* WMnP2 (P21/m): r2SCAN incompressibility 116 GPa
* o-Zr3N4, Li_i: the study of a defect (r2SCAN, against HSE06's band edges) defect formation energy (DFE) with E_F at the center of the band gap, under defect-favoring growth conditions 1.31 eV, ΔE_f of the interstitial (E_F at mid-gap, μ of the pure element) -0.29 eV
* Mg2MnIr5B2 (P4/mbm): r2SCAN elastic shear modulus 117 GPa, E 299 GPa
* Ag3ScCl6 (R-3, No. 148): r2SCAN volumetric mass density 4.08 g/cm3, decomposition energy (negative if stable) 14 meV per atom, cohesive energy 3.39 eV/atom
* SrCd11Zn4S16 (I-42m, No. 121): r2SCANh magnetic moment 0.00 μ_B/atom
* LuWO4 (P2/c, No. 13): r2SCAN+U+rVV10 incompressibility 184 GPa
* Mg(OH)F (Pnma, No. 62): HSE06 calculated band gap 6.96 eV
* TaBe2 (Fd-3m): r2SCAN ΔH_f -0.22 eV/atom
* Cu2Sb-type MnAlGe (P4/nmm): r2SCAN rms group velocity of electrons at the Fermi energy 4.85 10⁵ m/s, a-axis plasma energy ħω_p 3.54 eV, Drude plasma frequency for E ∥ b 3.54 eV, plasma frequency along the c axis 3.65 eV
* Hf2CoP (P21/m, No. 11): PBEsol V/N 15.7 A^3/atom
* MgHfN2 (I41/amd, No. 141): HSEsol (remark: without LO-TO splitting) highest-frequency Γ mode without LO–TO splitting 588 1/cm
* B2 AuZn (Pm-3m, No. 221), (110) surface plane: r2SCAN surface energy per unit area 0.90 J/m²